Computed values

Compound & Symmetry & System & Theory & Remark & Result \\
\hline
In2GaAlSb4 & P-4m2, no. 115 & neutral aluminum-on-gallium antisite (AlGa), 32-site supercell, all Δμ = 0 relative to the elemental phases & PET-OMat-S (machine-learned potential) & - & defect formation energy 0.0 eV \\
NaFe2Sb2 & I4/mmm, no. 139 & (100) slab, 3.5 Å thick & PBEsol & doubtful & work function 4.2 eV \\
Au3CuIn & P2_1/c, no. 14 & (001) slab, 16.6 Å thick & HISS & - & work function 4.6 eV \\
wurtzite copper hydride & - & (11-20) slab, 4.2 Å thick & LDA & doubtful: it includes the strain energy of another functional's geometry & surface energy 0.8 J/m2 \\
TlCuS & P4/nmm, no. 129 & - & LDA & - & volume 19 Å³/atom \\
In2CuAu3Sn3 & P3m1, no. 156 & - & r²SCAN+SOC & - & density of states within about 0.2 eV of the Fermi level 0.318 states/eV per atom \\
SrMnCr2O8 & P-3, no. 147 & molybdenum-on-chromium substitution (MoCr), 1 of 6 replaced & PBEsol & not the ground state & substitution energy -0.6 eV \\
2H-tantalum disulfide & P6_3/mmc, no. 194 & bismuth-on-tantalum substitution (BiTa), 25% Bi-doped & rVV10 & - & density of states within about 0.4 eV of the Fermi level 0.692 states/eV per atom \\
Li2BaSiSSe3 & Cm & Br substituting for Se (site 1 of 2), 1 in 12 & PBEsol & - & substitution energy 0.9 eV \\
Ge3Se5O & P1 & - & OFR2 & - & energy of mixing from GeO2 and GeSe2 in the P3121 structure 45.04 meV/atom \\
Cd5Zn2Te7 & R3m, no. 160 & neutral tellurium-on-cadmium antisite (TeCd) (site 1 of 5), 42-site supercell & r2SCAN & - & mean outward shift of the defect site's first shell of neighbours 0.176 Å; largest shift of a host atom 0.481 Å \\
Ag2CuAl & P2/m, no. 10 & neutral interstitial carbon (C_i), 32-site supercell & r²SCAN+SOC & - & density of states within about 0.4 eV of the Fermi level 0.262 states/eV per atom \\